Calculated properties

| Formula | Space group | System | Method | Result |
|---|---|---|---|---|
| C14H14Cl2N2O4Pt | C2/c | at 1.5 GPa | HSE06+D3 | longest N bond length in the first coordination shell 1.340 angstrom; volume strain εV -8.268 % |
| C2 N5 Nb7 | Immm | +2% biaxial strain in the (010) plane | r2SCAN | longest N bond length in the first coordination shell 2.329 angstrom; strain perpendicular to the (010) plane -1.017 % |
| C2H4N2S2 | P21/c | at 2 GPa | r2SCAN+D3(BJ) | longest N bond length in the first coordination shell 1.032 angstrom; volume strain εV -10.61 % |
| Ge1 N4 Si1 Zr1 | Imma | -0.5% biaxial strain in the (001) plane | r2SCAN | longest N bond length in the first coordination shell 2.190 angstrom; strain perpendicular to the (001) plane 0.472 % |
| C7H7NO3S | P-1 | at 2 GPa | r2SCAN+D3(BJ) | longest N bond length in the first coordination shell 1.231 angstrom; volume strain εV -9.785 % |
| N1 O1 Sb1 | I212121 | -4.5% uniaxial strain along [001] | HSE06 | longest N bond length in the first coordination shell 1.918 angstrom; average transverse strain 1.587 % |
| C8H16N2O8S2 | P-1 | - | r2SCAN+D3(BJ) | longest N bond length in the first coordination shell 1.037 angstrom |
| C4H5N3O2 | P1 | - | HSE06+D3 | longest N bond length in the first coordination shell 1.450 angstrom |
| GaAlNBi | Pmn21 | - | r2SCAN+D3(BJ) | longest N bond length in the first coordination shell 1.987 angstrom |
| C13H11Br2N2Sb | Cm | at 8 GPa | r2SCAN | longest N bond length in the first coordination shell 1.345 angstrom |
| Ga5NPAs3 | Cm | at 6 GPa | HSE06 | longest N bond length in the first coordination shell 2.102 angstrom; volume strain εV -5.840 % |
| Ga2B3N5 | Cm | -1.5% biaxial strain in the (010) plane | HSE06 | longest N bond length in the first coordination shell 1.673 angstrom; strain perpendicular to the (010) plane 0.654 % |
| C3H3BrN2O3 | P21/m | -1% biaxial strain in the (001) plane | HSE06+D3 | longest N bond length in the first coordination shell 1.378 angstrom; strain perpendicular to the (001) plane 0.450 % |
| C6H12N2O4 | P-1 | at 1 GPa | HSE06+D3 | longest N bond length in the first coordination shell 1.051 angstrom; volume strain εV -4.035 % |
| wurtzite-derived Mg2PN3 | - | - | HSE06 | longest N bond length in the first coordination shell 1.684 angstrom |
| C7H3F2N | P21/m | at 4 GPa | r2SCAN+D3(BJ) | longest N bond length in the first coordination shell 1.155 angstrom; volume strain εV -16.78 % |